crystal	space group	case	method	remark	maximum zone-center phonon frequency (no LO-TO splitting) [1/cm]
Hf2Pd3Ag	P4mm	+0.5% uniaxial strain along [001]	DFT-HSE06	without LO-TO splitting	185